{"formula": "monoclinic LiCu3AlSbO6", "sg": "No. 5", "case": "element: Cu", "xc": "r2SCAN, with a core hole", "average Cu 2p3/2 binding energy (core-hole method) [eV]": 932.34, "site-to-site spread in Cu 2p3/2 binding energy (max − min) [eV]": 0.01}